Calculated properties

compound & case & functional & remark & distance from the projectile to its nearest atom (at 1.2 fs) [Å] & distance from the projectile to its nearest atom (at 7.1 fs) [Å] & distance from the projectile to its nearest atom (at 13 fs) [Å] & distance from the projectile to its nearest atom (at 19 fs) [Å] & distance from the projectile to its nearest atom (at 24.2 fs) [Å] & distance from the projectile to its nearest atom (at 27.1 fs) [Å] \\
\hline
NH$_2$/NH-bearing β-Si$_3$N$_4$(0001) (6.0 and 6.0 per nm² respectively) after 6.0 exchanges per nm² of NH$_2$ for Cl & one impact of a neutral 25 eV Ar atom, incident along the normal, aimed at a point 0.1 Å from the highest Si atom, on a line that passes 1.00 Å from Cl 1.7 Å above the top and 0.10 Å from Si 0.1 Å below the top, slab at 0 K, depths below the host's highest atom, negative above it & r2SCAN molecular dynamics & one trajectory, not a mean & 3.66 & 3.04 & 2.45 & 1.95 & 1.79 & 1.86 \\